Calculated properties

When 1T-HfSe2 is calculated with G₀W₀@r2SCAN, the fast impact-ionisation onset E_onset (electrons, G0W0) is 5.25 eV, the calculated G₀W₀ QP energy gap taken as input to the ionization rates is 1.49 eV, the onset energy of fast impact ionization for holes (G0W0) is 3.8 eV and the G0W0 electron lifetime at 15 eV above the CBM is 0.55 fs. When it is measured, the band gap is 1.1 eV.
When ZrNbO4 (C2/m) is calculated with G₀W₀@r2SCAN, the fast impact-ionisation onset E_onset (electrons, G0W0) is 5.69 eV, the calculated G₀W₀ QP energy gap taken as input to the ionization rates is 1.19 eV and the G0W0 electron lifetime at 15 eV above the CBM is 0.97 fs.
We ran G₀W₀@r2SCAN on YMoB4 (Pbam, #55) and found that its fast impact-ionisation onset E_onset (electrons, G0W0) is 2.68 eV, its calculated G₀W₀ QP energy gap taken as input to the ionization rates is 0.39 eV, its onset energy of fast impact ionization for holes (G0W0) is 2.8 eV and its G0W0 electron lifetime at 15 eV above the CBM is 0.53 fs. In experiments on it, the band gap is 0.28 eV (resistivity vs temperature).
When BaCdS2 (Pnma, #62) is calculated with G₀W₀@r2SCAN, the fast impact-ionisation onset E_onset (electrons, G0W0) is 8.49 eV, the calculated G₀W₀ QP energy gap taken as input to the ionization rates is 3.18 eV and the G0W0 electron lifetime at 15 eV above the CBM is 0.62 fs.